First-principles data

We ran LDA on r2SCAN+rVV10 geometries on a freestanding (100)-oriented film of rocksalt MgO (Fm-3m, 7 cation layers thick) (3×3 cell, bare, doped with 1 Sr for Mg per 79 Å² cell, dopants in the second cation layer) (remark: the same calculation in r2SCAN+rVV10 missed its lab check) and found that its ΔE_seg from the slab center, negative if favorable is -0.111 eV per Sr.